Within HSE06, a (11-20)-oriented surface of silver gallium telluride AgGaTe2 (space group R3m, rhombohedral) (film thickness 4.4 Å) is found to have an electron affinity of 3.44 eV. the Nb-Zr-Cr compound Nb2ZrCr (space group Cmmm, orthorhombic) was studied in PBEsol, where its compression modulus equals 156 GPa. Within r²SCAN, a (100)-oriented surface of cobalt gallium germanide Co3Ga2Ge2 (space group Immm, orthorhombic) (film thickness 5.8 Å) is found to have a surface energy of 1.34 J/m². A (110)-oriented surface of Pt-Cu compound Pt3Cu (space group P4/mmm, tetragonal) (film thickness 7.7 Å) was studied in HSE06 (remark: doubtful: it includes the strain energy of another functional's geometry), where its surface energy equals 1.86 J/m². a (11-20)-oriented InAsF6 surface (space group R-3, rhombohedral) (film thickness 3.8 Å) was studied in r²SCAN, where its ionization potential (IP) equals 8.00 eV. the Ti-Mo-Co compound Ti2MoCo (space group Fm-3m, cubic) was studied in r2SCAN+SOC, where its N(E) within ~0.4 eV of E_F equals 0.891 states/eV per atom. the hafnium niobium nitride Hf4NbN5 (space group I4/m, tetragonal) was studied in HSE06, where its N(E) within ~0.2 eV of E_F equals 0.205 states/eV per atom. The point defect Ni_Co in Hf-Rh-Co-In compound HfRhCoIn (space group I-4m2, tetragonal) (sublattice concentration 1/8) was studied in PBEsol, where its N(E) within ~0.4 eV of E_F equals 0.595 states/eV per atom, its spin polarisation near the Fermi level equals 4.15 %, its total magnetization of the cell equals 2.034 μB and its highest spin magnetic moment among all atomic sites equals 1.030 μB. Within PBEsol, a (0001)-oriented Er surface (space group P63/mmc, hexagonal) (film thickness 8.6 Å) (remark: doubtful) is found to have a magnetic moment per atom of 2.03 μB/atom. The point defect Ge_W (site 2 of 2) in monoclinic WO3 (space group P21/c, monoclinic) (sublattice concentration 1/8) was studied in PBEsol (remark: doubtful: the cell isn't fully relaxed), where its substitutional energy equals 6.52 eV. The neutral point defect Y_i in Y-Zn-Ga compound YZnGa2 (space group P4/mmm, tetragonal) (supercell size: 32 atoms) was studied in PBEsol, where its N(E) within ~0.4 eV of E_F equals 0.445 states/eV per atom. Within PBEsol, the neutral point defect Nb_Sc in scandium niobium silicide ScNb2Si2 (space group P4/mbm, tetragonal) (supercell size: 30 atoms) (remark: doubtful) is found to have a N(E) within ~0.4 eV of E_F of 0.427 states/eV per atom. a (100)-oriented MoNaKO2F4 surface (space group P4/nmm, tetragonal) (film thickness 6.0 Å) was studied in HISS, where its calculated minimum direct energy gap equals 5.035 eV. the La-Ce-Ni-Bi compound LaCe3Ni4Bi4 (space group P-43m, cubic) was studied in HSE06, where its highest spin magnetic moment among all atomic sites equals 0.990 μB. HfTaS2Se2 (space group P-3m1) was studied in HSE06+D3(BJ), where its N(E) within ~0.4 eV of E_F equals 0.261 states/eV per atom. A (010)-oriented surface of titanium vanadium oxide TiVO4 (space group P21/m, monoclinic) (film thickness 5.5 Å) was studied in HISS (remark: doubtful), where its electron affinity equals 4.20 eV. Within HLE17, Sn3WSe8 (space group P-3m1) is found to have a N(E) within ~0.4 eV of E_F of 0.482 states/eV per atom. Within r²SCAN, the Ti-Co-Pt compound Ti2Co3Pt3 (space group R-3m, rhombohedral) (remark: doubtful) is found to have an E_form of -0.59 eV atom⁻¹. Within r²SCAN, the point defect Ir_Ag in chalcopyrite InAgS2 (space group I-42d, tetragonal) (sublattice concentration 1/8) (remark: doubtful: the moment doesn't fit the electron count, so bands are partly filled on this k-mesh) is found to have a total magnetization of the cell of 1.259 μB and a highest spin magnetic moment among all atomic sites of 0.662 μB. Ag13Sc13S2O24 (space group P-1, triclinic) (small pair separation) was studied in HSE06, where its shortest S–S distance equals 3.344 Å. Within SevenNet-0 (machine-learned potential), the aluminum tin telluride Al2SnTe (space group I-42d, tetragonal) is found to have a second-order elastic constant C44 of 14.70 GPa, a highest Γ-point phonon frequency of the simulation cell of 292.4 1/cm, a ν_VRH of 0.366, a longitudinal sound velocity v_l (polycrystalline) of 3.748 km/s, a polycrystalline shear wave velocity of 1.721 km/s and an elastic Debye temperature θ_D of 183.4 K. Within r²SCAN, a 2D sheet of MoWS2Se2 (space group C2/m, monoclinic) (2 layers thick) is found to have an electron affinity of 4.37 eV. Within vdW-DF2, the neutral point defect Vac_I in tetragonal H4NI (supercell size: 48 atoms) is found to have a calculated largest gap near E_F of 2.429 eV and a calculated highest occupied to lowest unoccupied eigenvalue gap of 0.000 eV. Within PBEsol, Fe substituting for Ir in MoIr3 (space group P63/mmc) (1 in 18) is found to have a substitutional energy of 0.26 eV.